compound; space group; case; theory; result; measured
ScAl₃O₆; R3; substitutional N on the O site (site 2 of 2), 8.33% N doping; r2SCAN meta-GGA; "cell parameter a 4.921 angstrom; lattice constant c 13.30 angstrom; ⟨d⟩ from the doped site to its 4 NNs 2.003 angstrom; per-atom volume change ΔV/V_0 1.359 %"; -
ordered Hf₀.₅Ti₀.₅Cl₄; P2; substitutional Se on the Cl site (site 4 of 4), 1 of 24 replaced; PBE+D3(BJ); "cell parameter a 6.078 angstrom; b-axis length 7.310 angstrom; lattice constant c 6.262 angstrom; ⟨d⟩ from the doped site to its 2 NNs 2.657 angstrom; per-atom volume change ΔV/V_0 0.143 %"; -
chalcopyrite silver aluminium telluride; -; substitutional Ge on the Al site, 1 of 10 replaced; r2SCAN meta-GGA; "cell parameter a 6.381 angstrom; lattice constant c 12.16 angstrom; ⟨d⟩ from the doped site to its 4 NNs 2.757 angstrom; per-atom volume change ΔV/V_0 0.717 %"; -
Se; P3121; -; PBE+D3(BJ); "cell parameter a 4.057 angstrom; lattice constant c 5.132 angstrom"; a = 4.364, c = 4.959 Å (hexagonal, 299 K, X-ray diffraction)
MgBi₂TiO₆; R3; -; DFT-LDA; "cell parameter a 5.523 angstrom; lattice constant c 13.64 angstrom"; -
TaMo₃S₈; Pmm2; substitutional Br on the S site (site 1 of 4), 1 of 16 replaced; PBE+D3(BJ); "cell parameter a 3.191 angstrom; b-axis length 12.10 angstrom; lattice constant c 5.536 angstrom; ⟨d⟩ from the doped site to its 3 NNs 2.606 angstrom; per-atom volume change ΔV/V_0 1.493 %"; -
Ge3Si; P63mc; P substituting for Si, 1 in 8; DFT (PBEsol); "cell parameter a 3.970 angstrom; lattice constant c 12.98 angstrom; ⟨d⟩ from the doped site to its 4 NNs 2.434 angstrom; per-atom volume change ΔV/V_0 0.037 %"; -
α-copper indium selenide; -; substitutional Ga on the In site, 1 of 8 replaced; DFT (PBEsol); "cell parameter a 5.749 angstrom; lattice constant c 11.54 angstrom; ⟨d⟩ from the doped site to its 4 NNs 2.464 angstrom; per-atom volume change ΔV/V_0 -1.411 %"; -